DFT results

Formula  Space group  System  Functional  Remark  Specific surface energy [J m⁻²]  measured
monoclinic Mg3TeSe2 (33-1)  Cc  -  r²SCAN+rVV10  -  0.6  -
rhombohedral Hf2Te3 (10-11)  R-3  -  r²SCAN+rVV10  -  0.8  -
orthorhombic Ba2Al3Ge (010)  Pmm2  -  r2SCAN meta-GGA  -  0.8  -
triclinic Al2Te2O5(TeO3)2 (010)  P1  -  r2SCAN meta-GGA  may be polar  0.5  -
tetragonal CaCo2Ge2 (105)  I4/mmm  -  r2SCAN meta-GGA  -  1.2  -
orthorhombic BaAu2SiS4 (010)  I222  -  r2SCAN meta-GGA  -  0.2  -
Hf5Al3C  P63/mcm  (10-12) surface  r2SCAN meta-GGA  -  2.1  -
triclinic Hg8Bi (-211)  P-1  -  r²SCAN+rVV10  -  0.5  -
orthorhombic Mo2SBr2 (100)  Cmcm  -  r²SCAN+rVV10  -  0.1  -
hexagonal YHg3 (10-10)  P63/mmc  -  r2SCAN meta-GGA  -  0.6  -
hexagonal MgFe6Ge6 (20-21)  P6/mmm  -  r2SCAN meta-GGA  -  1.4  -
Pd  Fm-3m  (111) surface  DFT (PBEsol)  -  1.7  Pd (fcc, Fm-3m): mean surface energy 2.1 J/m²